Simulation summary

1. Y5BSe4 (I4/m), neutral point defect V_Y (next to 2 B and 4 Se), 40-atom supercell, elemental reference states: r²SCAN formation energy E_f 3.0 eV
2. CdZn6Te7 (R3m), neutral point defect V_Zn (site 5 of 6), 42-atom supercell, elemental reference states: GGA-PBEsol (remark: doubtful) formation energy E_f 2.2 eV
3. double perovskite CaHe2ZrF6, neutral point defect V_Ca, 40-atom supercell, elemental reference states: HSE (remark: doubtful: it includes the strain energy of another functional's geometry) formation energy E_f 17.7 eV
4. CoPd2Ni9 (P4/mmm), neutral Ni vacancy (site 2 of 4), 48-atom cell, from the pure elements: r²SCAN formation energy E_f 1.2 eV
5. Zr6PdBi2 (P31m), neutral point defect V_Zr (14-fold site), 27-atom supercell, elemental reference states: PET-OMAD-S (machine-learned potential) formation energy E_f 2.2 eV
6. Zr3IrRh2Zn3 (P31m), neutral point defect N_i, 27-atom supercell, elemental reference states: BLYP (remark: doubtful: it includes the strain energy of another functional's geometry) formation energy E_f -0.9 eV
7. Al2CO (I-42d), neutral point defect H_i, 32-atom supercell, elemental reference states: r²SCAN formation energy E_f 2.2 eV
8. Be2SeTe (P-4m2), neutral point defect V_Se, 32-atom supercell, elemental reference states: GGA-PBEsol formation energy E_f 4.9 eV
9. V3WAl2C2 (P3m1), neutral vanadium-on-aluminum antisite (next to 6 Al, 3 V and 3 W), 32-atom supercell, elemental reference states: r²SCAN formation energy E_f 0.7 eV
10. YFe6Ga6 (Immm), neutral point defect Fe_Ga (site 2 of 3), 26-atom supercell, elemental reference states: PET-OMat-S (machine-learned potential) formation energy E_f 0.9 eV
11. AgAt (F-43m), neutral point defect V_Ag, astatine-rich, 32 atoms/cell: LDA (remark: doubtful: it includes the strain energy of another functional's geometry) formation energy E_f 0.3 eV
12. NiAg2Zn5 (I4/mmm), neutral point defect V_Zn (12-fold site), 32-atom supercell, elemental reference states: r2SCAN+rVV10 formation energy E_f 0.2 eV
13. Bi3NbO7 (C2221), neutral point defect V_O (site 3 of 5), 44-atom supercell, elemental reference states: GGA-PBEsol formation energy E_f 3.3 eV
14. Ti6Al2N (P-3m1), neutral point defect Al_Ti, 27-atom supercell, elemental reference states: PET-OMat-S (machine-learned potential) formation energy E_f 0.4 eV
15. WTiSi3C5 (P3m1), neutral point defect V_Si (site 3 of 3), 40-atom supercell, elemental reference states: r²SCAN formation energy E_f 5.0 eV
16. ZrTi2VN4 (F222), neutral N vacancy (next to 3 Ti, 1 V and 2 Zr), 32-atom cell, from the pure elements: r²SCAN formation energy E_f 3.0 eV
17. Zr4GaGeC2 (P-6m2), neutral point defect V_C, 32-atom supercell, elemental reference states: r2SCAN+SOC (remark: doubtful: it includes the strain energy of another functional's geometry) formation energy E_f 3.4 eV
18. IrRh (P4/mmm), neutral point defect V_Rh, iridium-rich, 32 atoms/cell: GGA-PBEsol formation energy E_f 2.2 eV
19. CaBi2O6 (P42/mnm), neutral point defect V_Bi, 36-atom supercell, elemental reference states: GGA-PBEsol (remark: doubtful: the cell isn't fully relaxed) formation energy E_f 10.4 eV
20. MgIr2In (Fm-3m), neutral point defect V_In, 32-atom supercell, elemental reference states: vdW-DF-C09 (remark: doubtful: it includes the strain energy of another functional's geometry) formation energy E_f 4.4 eV
21. CsLaTe2 (P63/mmc), neutral point defect V_Te, 32-atom supercell, elemental reference states: PBEsol+D3(BJ) (remark: doubtful: it includes the strain energy of another functional's geometry) formation energy E_f 4.5 eV
22. AuCuSn2 (P-3m1), neutral Cu vacancy (next to 1 Au, 1 Cu and 6 Sn), 36-atom cell, from the pure elements: HSE (remark: doubtful: it includes the strain energy of another functional's geometry) formation energy E_f 0.4 eV
23. AuAgCuIn3 (C2/m), neutral Cu vacancy, 36-atom cell, from the pure elements: GGA-PBEsol formation energy E_f 0.2 eV
24. Ta3Ir5 (Cmmm), neutral point defect V_Ta (next to 10 Ir and 2 Ta), iridium-rich, 32 atoms/cell: HSE (remark: doubtful: it includes the strain energy of another functional's geometry) formation energy E_f 1.1 eV